Within PBE+D3(BJ), TaMoS$_4$ in P-6m2 (under biaxial strain of -2% in the (0001) plane) is found to have an atomic volume of 17 Å³/atom.